Simulation summary

We ran LDA on TiNb2C3 [P-3m1] (remark: doubtful: it includes the strain energy of another functional's geometry) and found that its formation energy is -0.78 eV per atom. When rock-salt TiC (under biaxial strain of +2.4% in the (001) plane) is calculated with PBEsol, the density is 4.843 g/cm³, the mean distance to the nearest neighbour is 2.125 Å, the shortest distance from C to its first shell of neighbours is 2.125 Å, the longest distance from C to its first shell of neighbours is 2.198 Å and the strain normal to the (001) plane is -1.021 %. In experiments on unstrained TiC (Fm-3m), the density is 4.9 g/cm³ (fibre). When Cd₂SSe [P4̄m2] is calculated with PBEsol, the elastic Debye temperature is 197.7 K. When AlB2-type HfB2 [P6/mmm] (+1.5% shear strain between [1-100] and [11-20]) is calculated with PBEsol, the theoretical band gap is 0.00 eV. When unstrained HfB2 (P6/mmm) is measured, the band gap is 0 eV (a metal, no gap).